First-principles data

We ran DFT (PBEsol) on the band of the Si-Si stretch of SiH3 bonded to Si (mixed with the Si-Si stretch of SiH2 bonded to two Si; motion of the slab's own bonds; one mode per cell) at the reacting site after the step Si2H6(g) → Si2H5* + H* (at an adatom and the nearest rest atom (bare Si and bare Si)) on clean Si(111)-2×2 with adatoms (1.5 nm² per periodic cell) (remark: not checked against measurements; the product may have lower forms) and found that its integrated IR absorption intensity per cell, polarised along the surface normal is 1.0 km/mol.

When the gas-phase dissociative ionization e⁻ + TaEtCl3 → TaCl3 + C2H5⁺ + 2 e⁻ is calculated with ωB97M-V//ωB97X-D3(BJ) (remark: not checked against measurements; a ground state's spin is unsure; spin-contaminated), the thermochemical reaction threshold ΔE(0 K) is 10.64 eV.

When an O atom (bonded to C and Al; accepting an H bond from O; one of 2 alike) of intact adsorbed Al(OMe)3 on α-cristobalite SiO2(101) with 4.9 single silanols per nm² (coverage 0.61 per nm²) is calculated with r2SCAN on r2SCAN+rVV10 geometries, the Bader charge on O in the ground state is -1.36 e, the O Bader charge (core-hole state, incl. hole charge) is -0.76 e, the Bader electrons gained by the adsorbate upon core-hole creation (overestimates the charge transfer) is 0.10 and the CLS_max − CLS_min for O 1s over like atoms (initial state) is 0.08 eV.

We ran CCSD(T)//ωB97X-D3(BJ) on dissociative electron capture by ZrI to give Zr + I⁻ in the gas phase (remark: not checked against measurements; a ground state's spin is unsure; an atom's spin-orbit lowering may be too small) and found that its thermochemical reaction threshold ΔE(0 K) is 0.09 eV.

When O_i in a-In-Ga-O (In:Ga = 1:2) (peroxide site, bond lengths at q = 0: O(1)–Ga 1.95 Å, O(1)–In 2.36 Å, O(2)–Ga 1.91 Å, O(2)–In 2.17 Å) is calculated with DD-PBE0 (remark: a learned potential made the glass; not checked against measurements, and a related check on crystals missed; one site in one model; includes a lasting rearrangement of the glass), the E_CBM - E(0/2-) is 1.79 eV and the E(0/2-) - E_VBM is 2.05 eV.

When interstitial O in AlSb (F-43m) is calculated with DD-RSH-CAM, the O–Al nearest-neighbour bond length for charge 0 is 1.69 Å, the O–Al nearest-neighbour bond length for charge -1 is 1.80 Å and the O–Al nearest-neighbour bond length for charge -2 is 1.84 Å.

When the gas-phase insertion MoH2Cp2 + SiF2 → MoH(SiHF2)Cp2 is calculated with PW6B95-D3(BJ)//ωB97X-D3(BJ) (remark: the same calculation in ωB97M-V missed its lab check on activation energies; part of the path wasn't followed, so the barrier may be higher), the enthalpy of the singlet transition state relative to the separated reactants at 298 K is 13.0 kJ mol⁻¹.

We ran CCSD(T)//ωB97X-D3(BJ) on gaseous Te(NCO)2 (name: bis(isocyanato)tellurium) (remark: not checked against measurements) and found that its VIE is 8.84 eV, its adiabatic ionization energy (AIE) is 8.57 eV, its electron affinity at the fixed neutral geometry is 0.70 eV, its AEA is 2.64 eV and its vertical detachment energy of the anion is 4.11 eV.

We ran r2SCAN+rVV10 with HSE06 band edges on W on B's site in h-BN (P63/mmc) (remark: spin-orbit coupling matters here, and is left out; less sure for a partly filled d or f shell; a charge may not be stable; the host's gap may be too narrow) and found that its E(-/2-) - E_VBM is 5.44 eV and its E_CBM - E(-/2-) is 0.08 eV.

We ran LDA on r2SCAN+rVV10 geometries on a free-standing (110) film of 8 cation layers cut from polar orthorhombic (Pca21) HfO2 (polar axis c, with 2 H2O taken up on each face per 36 Å² cell) (remark: not checked against measurements; sensitive to the arrangement of H) and found that its absolute vacuum-level difference between the two surfaces is 0.01 eV.

We ran r2SCAN+rVV10//rev-vdW-DF2 on the reaction MoOI3* → MoOI2* + I* on Mo(110) (remark: the same calculation in rev-vdW-DF2 missed its lab check; the barrier may be too low, as DFT didn't follow the whole path) and found that its forward activation barrier from the adsorbed reactant is 0.27 eV.

We ran PBE0-D3(BJ)//ωB97X-D3(BJ) on the gas-phase dissociative electron attachment e⁻ + MgCl(SMe) → Mg(SMe)⁻ + Cl (remark: not checked against measurements) and found that its thermochemical reaction threshold ΔE(0 K) is 3.31 eV.

When WF6 precursor or reactant on an unpassivated monoclinic ZrO2(-111) surface (coverage 0.75 per nm², reacted: split into WF5 (on O and Zr) and F (on Zr), 1 W-F bond opened) is calculated with HSE06-D3//r2SCAN+rVV10 (remark: not checked against measurements; other products may be lower), the reactive adsorption energy relative to the gas-phase molecule (negative = exothermic) is -2.80 eV.

We ran HSE06 hybrid DFT on oxygen vacancy near the a-HfO2/a-Al2O3 interface (at a depth of 1.9 Å in amorphous Al2O3 from interface 2, with 3 Al and 1 Hf nearest neighbors) (remark: one site in one model; a metastable level; a nearby site is lower; a lower state of another sort isn't counted; not converged with the cell's size; a lower structure may be missing; this method missed its lab check; includes rebonding) and found that its E − EV of amorphous HfO2 for the vertical +1 → +2 transition is 2.43 eV, its Franck-Condon shift in the final state of the +1 → +2 charge transition is 2.05 eV and its ΔQ (+2/+1) is 5.0 amu^½ Å.

We ran HSE06 on r2SCAN geometries on an In atom (bonded to 6 O at 2.10 to 2.23 Å) in amorphous oxide with a metal composition of In:Ga:Zn = 2:1:1 (defect-free, melt-quenched sample 4) (remark: such values missed their lab check, which had only other elements; a learned potential made the glass; the sign means little, as η is near 1) and found that its ¹¹⁵In nuclear quadrupole coupling constant (C_Q) is -107 MHz.

When the gas-phase dissociative ionization e⁻ + SnMe3(CH2Ph) → SnMe3⁺ + CH2Ph + 2 e⁻ is calculated with B2GP-PLYP-D3(BJ)//ωB97X-D3(BJ) (remark: not checked against measurements; spin-contaminated), the thermochemical reaction threshold ΔE(0 K) is 8.99 eV.